Calculated properties

Fe₂WCSn (space group P4/mmm), at the lattice parameters of Fe₂CrCSn
functional: r²SCAN+SOC
N(E) within ~0.2 eV of EF: 0.519 states/eV per atom
maximum atom-resolved spin moment: 2.153 Bohr magnetons
maximum magnitude of the site-projected orbital moment: 0.065 Bohr magnetons